Calculated properties

When hexagonal ZnMgY [P-62m] is calculated with r2SCAN, the resistivity at 300 K (a) is 80 μΩ cm and the resistivity at 300 K (c) is 25 μΩ cm.